When Al on B's site next to O on N's site in h-BN (space group P63/mmc) (at the measured lattice, charge 0, spin 1/2, about Cs symmetry, nucleus: B with 3 N at 1.47 to 1.51 Å, with the most spin) is calculated with DD-PBE0 on HSE06 geometries, the isotropic ¹¹B hyperfine coupling constant is 24.5 MHz, the axial part b of the boron-11 hyperfine tensor (where A∥ = a + 2b) is 17.8 MHz, the ¹¹B nuclear quadrupole coupling eQV_zz/h is 1.74 MHz and the spin-up minus spin-down electron count in the atom's Voronoi cell is 0.289 electrons.